DFT results

Within r²SCAN, La5Rh2Ge (#140) (remark: elastically unstable) is found to have a stiffness coefficient c11 of 76.4 GPa, a stiffness coefficient c12 of 54.5 GPa, a stiffness coefficient c13 of 37.4 GPa, a stiffness coefficient c33 of 70.2 GPa, a stiffness coefficient c44 of -7.7 GPa and a stiffness coefficient c66 of 15.5 GPa.

Within r²SCAN, LaFe2Ga8 (Pbam) is found to have a stiffness coefficient c11 of 176 GPa, a stiffness coefficient c12 of 51.7 GPa, a stiffness coefficient c13 of 38.9 GPa, a stiffness coefficient c22 of 162 GPa, a stiffness coefficient c23 of 54.5 GPa and a stiffness coefficient c33 of 167 GPa.

Hg3AsS4Br (#186) was studied in r²SCAN, where its stiffness coefficient c11 equals 72.1 GPa, its stiffness coefficient c12 equals 29.4 GPa, its stiffness coefficient c13 equals 15.1 GPa, its stiffness coefficient c33 equals 21.8 GPa and its stiffness coefficient c44 equals 9.5 GPa.

Within r²SCAN+rVV10, C12H12CdN10O2 (P21/c) is found to have a stiffness coefficient c44 of 9.2 GPa, a stiffness coefficient c55 of 17.4 GPa, a stiffness coefficient c66 of 15.6 GPa, a stiffness coefficient c15 of -3.3 GPa, a stiffness coefficient c25 of 3.2 GPa and a stiffness coefficient c35 of -5.7 GPa.

Ca2Ir3AuGa4 (P-4m2) was studied in r²SCAN, where its stiffness coefficient c11 equals 154 GPa, its stiffness coefficient c12 equals 90.5 GPa, its stiffness coefficient c13 equals 116 GPa, its stiffness coefficient c33 equals 181 GPa, its stiffness coefficient c44 equals 37.6 GPa and its stiffness coefficient c66 equals 43.2 GPa.

Within r²SCAN+rVV10, C9H8N2O6 (#2) is found to have a stiffness coefficient c11 of 49.3 GPa, a stiffness coefficient c12 of 17.1 GPa, a stiffness coefficient c13 of 10.0 GPa, a stiffness coefficient c22 of 33.1 GPa, a stiffness coefficient c23 of 14.9 GPa and a stiffness coefficient c33 of 16.7 GPa.

Sr6CaMg2 (C2/m) was studied in r²SCAN, where its stiffness coefficient c46 equals 1.3 GPa.

CrFeCoSi (#216) was studied in r²SCAN, where its stiffness coefficient c11 equals 302 GPa, its stiffness coefficient c12 equals 222 GPa and its stiffness coefficient c44 equals 169 GPa.

Within r²SCAN, Al3RhS6 (#148) is found to have a stiffness coefficient c15 of 12.1 GPa.

Within r²SCAN, CuWO3F2 (P21/m) is found to have a stiffness coefficient c46 of -11.8 GPa.

Within r²SCAN, VMnFeAl (#216) is found to have a stiffness coefficient c11 of 141 GPa, a stiffness coefficient c12 of 102 GPa and a stiffness coefficient c44 of 109 GPa.

Within r²SCAN, Ca3Zn2Ge2 (C2/m) is found to have a stiffness coefficient c44 of 39.9 GPa, a stiffness coefficient c55 of 32.1 GPa, a stiffness coefficient c66 of 34.7 GPa, a stiffness coefficient c15 of 17.5 GPa, a stiffness coefficient c25 of -4.9 GPa and a stiffness coefficient c35 of 17.5 GPa.

Tm2ZnS4 (#62) was studied in r²SCAN, where its stiffness coefficient c11 equals 110 GPa, its stiffness coefficient c12 equals 52.2 GPa, its stiffness coefficient c13 equals 53.7 GPa, its stiffness coefficient c22 equals 117 GPa, its stiffness coefficient c23 equals 52.9 GPa and its stiffness coefficient c33 equals 132 GPa.

Within r²SCAN, Ta7Ir (#200) is found to have a stiffness coefficient c11 of 390 GPa, a stiffness coefficient c12 of 149 GPa and a stiffness coefficient c44 of 84.2 GPa.

In5Ga4Sn (#8) was studied in r²SCAN, where its stiffness coefficient c11 equals 57.9 GPa, its stiffness coefficient c12 equals 49.5 GPa, its stiffness coefficient c13 equals 37.1 GPa, its stiffness coefficient c22 equals 54.9 GPa, its stiffness coefficient c23 equals 26.8 GPa and its stiffness coefficient c33 equals 80.7 GPa.

Mn(AsF6)2 (manganese(II) hexafluoroarsenate) (#2) was studied in r²SCAN+U+rVV10, where its stiffness coefficient c24 equals -0.1 GPa, its stiffness coefficient c25 equals 1.4 GPa, its stiffness coefficient c26 equals 1.9 GPa, its stiffness coefficient c34 equals 1.1 GPa, its stiffness coefficient c35 equals -3.4 GPa and its stiffness coefficient c36 equals 3.3 GPa.

CrTaS4 (#10) was studied in r²SCAN+rVV10, where its stiffness coefficient c11 equals 133 GPa, its stiffness coefficient c12 equals 17.7 GPa, its stiffness coefficient c13 equals 9.7 GPa, its stiffness coefficient c22 equals 151 GPa, its stiffness coefficient c23 equals 9.7 GPa and its stiffness coefficient c33 equals 40.5 GPa.

TiOF2 (titanium oxyfluoride) (#20) was studied in r²SCAN+rVV10, where its stiffness coefficient c11 equals 143 GPa, its stiffness coefficient c12 equals 25.7 GPa, its stiffness coefficient c13 equals 74.9 GPa, its stiffness coefficient c22 equals 54.6 GPa, its stiffness coefficient c23 equals 37.5 GPa and its stiffness coefficient c33 equals 186 GPa.

BiIn2GaS6 (P21/m) was studied in r²SCAN+rVV10, where its stiffness coefficient c46 equals -1.5 GPa.

Mg2CoRhAs2 (#72) was studied in r²SCAN, where its stiffness coefficient c11 equals 151 GPa, its stiffness coefficient c12 equals 74.3 GPa, its stiffness coefficient c13 equals 55.9 GPa, its stiffness coefficient c22 equals 184 GPa, its stiffness coefficient c23 equals 62.7 GPa and its stiffness coefficient c33 equals 192 GPa.

SrBiMnSbO6 (Pc) was studied in r²SCAN+U, where its stiffness coefficient c46 equals 0.4 GPa.

Within r²SCAN, alpha-lithium amide is found to have a stiffness coefficient c11 of 50.1 GPa, a stiffness coefficient c12 of 14.2 GPa, a stiffness coefficient c13 of 19.7 GPa, a stiffness coefficient c33 of 50.5 GPa, a stiffness coefficient c44 of 14.6 GPa and a stiffness coefficient c66 of 22.0 GPa.

Y8MgC4 (#12) was studied in r²SCAN, where its stiffness coefficient c44 equals 32.6 GPa, its stiffness coefficient c55 equals 20.2 GPa, its stiffness coefficient c66 equals 27.8 GPa, its stiffness coefficient c15 equals 6.6 GPa, its stiffness coefficient c25 equals 11.1 GPa and its stiffness coefficient c35 equals -9.5 GPa.

YSc5In6 (Immm) was studied in r²SCAN, where its stiffness coefficient c11 equals 126 GPa, its stiffness coefficient c12 equals 52.2 GPa, its stiffness coefficient c13 equals 27.7 GPa, its stiffness coefficient c22 equals 108 GPa, its stiffness coefficient c23 equals 52.0 GPa and its stiffness coefficient c33 equals 125 GPa.